gas-phase dissociative electron attachment e⁻ + MnCp(CO)2(PH3) → Mn(CO)2(PH3) + Cp⁻ by ωB97M-V//ωB97X-D3(BJ) (remark: not checked against measurements; the double hybrid and the other functionals disagree) => thermochemical threshold energy at 0 K 2.66 eV
the gas-phase dissociative ionization e⁻ + TeCl(NiPr2) → TeCl + NiPr2⁺ (rearranged) + 2 e⁻ by r2SCAN-D4//ωB97X-D3(BJ) (remark: not checked against measurements) => thermochemical threshold energy at 0 K 6.55 eV
gas-phase dissociative ionization e⁻ + NbCl5(PMe3) → NbCl5⁺ + PMe3 + 2 e⁻ by ωB97M-V//ωB97X-D3(BJ) (remark: not checked against measurements) => thermochemical threshold energy at 0 K 11.52 eV
gas-phase dissociative ionization e⁻ + Co(MeCp)(C4H6) → Co(C4H6) + MeCp⁺ + 2 e⁻, ligand: butadiene by r2SCAN-D4//ωB97X-D3(BJ) (remark: not checked against measurements; the double hybrid and the other functionals disagree; a ground state's spin is unsure) => thermochemical threshold energy at 0 K 12.03 eV
gas-phase dissociative ionization e⁻ + Sc(NMe2)2(OH) → Sc(NMe2)(OH)⁺ + NMe2 + 2 e⁻ by B2GP-PLYP-D3(BJ)//ωB97X-D3(BJ) (remark: not checked against measurements) => thermochemical threshold energy at 0 K 9.35 eV
gas-phase dissociative electron attachment e⁻ + RuH(iPr-amd)(CO)2 → RuH(CO)2 + iPr-amd⁻, iPr-amd: N,N'-diisopropylacetamidinato by PBE0-D3(BJ)//ωB97X-D3(BJ) (remark: not checked against measurements) => thermochemical threshold energy at 0 K 2.40 eV
gas-phase ion-pair formation e⁻ + MgCp(iPr) → Mg(iPr)⁺ + Cp⁻ + e⁻ by B2GP-PLYP-D3(BJ)//ωB97X-D3(BJ) (remark: not checked against measurements) => thermochemical threshold energy at 0 K 8.00 eV
gas-phase dissociative electron attachment e⁻ + Al(iPr)3 → Al(iPr)2⁻ + iPr by CCSD(T)//ωB97X-D3(BJ) (remark: not checked against measurements) => thermochemical threshold energy at 0 K 1.90 eV
the gas-phase dissociative ionization e⁻ + In(NH2)(NHtBu)2 → In(NH2)(NHtBu)⁺ + NHtBu + 2 e⁻ by ωB97M-V//ωB97X-D3(BJ) (remark: not checked against measurements) => thermochemical threshold energy at 0 K 9.09 eV
gas-phase ion-pair formation e⁻ + InCpMe2 → InMe2⁺ + Cp⁻ + e⁻ by CCSD(T)//ωB97X-D3(BJ) (remark: not checked against measurements) => thermochemical threshold energy at 0 K 6.70 eV
the gas-phase dissociative electron attachment e⁻ + YCp2Br → YCpBr⁻ + Cp by r2SCAN-D4//ωB97X-D3(BJ) (remark: not checked against measurements) => thermochemical threshold energy at 0 K 3.49 eV
the gas-phase dissociative ionization e⁻ + La(SiMe3)Cl2 → La(SiMe3)Cl⁺ (rearranged) + Cl + 2 e⁻ by B2GP-PLYP-D3(BJ)//ωB97X-D3(BJ) (remark: not checked against measurements) => thermochemical threshold energy at 0 K 10.63 eV